Computed values

r²SCAN predicts that InGaZnO4 (R3m) with B on 6.25% of the Zn sites (7.7×10²⁰ cm⁻³) (crystal with Ga and Zn in separate layers, periodic array of neutral dopants, at the undoped r2SCAN lattice, a competing form, site symmetry m) (remark: not checked against measurements) has an energy relative to the preferred form with site symmetry m of 0.04 eV, an avg. NN bond length at the B atom of 1.722 Å, a shortest B nearest-neighbor distance of 1.411 Å, a longest first-neighbour distance around the boron atom of 2.645 Å and a displacement Δr of B relative to the host lattice site of 0.61 Å.
r²SCAN+rVV10 gives hexagonal 2H-MoTe<sub>2</sub> (P63/mmc) with Te sites 2.08% occupied by F (5.4×10²⁰ dopants/cm³) (bulk layered crystal, periodic array of neutral dopants, at the undoped r2SCAN+rVV10 lattice, a competing form, site symmetry 3m) (remark: not checked against measurements) an energy relative to the preferred form with site symmetry m of 0.18 eV, an avg. NN bond length at the F atom of 2.279 Å, a displacement Δr of F relative to the host lattice site of 0.59 Å and a total moment μ<sub>tot</sub> per dopant of 0.98 μ_B.
r²SCAN predicts that MgZnO<sub>2</sub> (Pmc21) with 6.25% of the Zn sites occupied by Sb (1.3×10²¹ cm⁻³) (ordered alloy, periodic array of neutral dopants, at the undoped r2SCAN lattice, lowest competing form, site symmetry m) (remark: not checked against measurements) has an energy relative to the preferred form with site symmetry m of 0.06 eV, an avg. NN bond length at the Sb atom of 2.154 Å, a shortest Sb nearest-neighbor distance of 2.145 Å, a longest first-neighbour distance around the antimony atom of 2.174 Å and a displacement Δr of Sb relative to the host lattice site of 0.04 Å.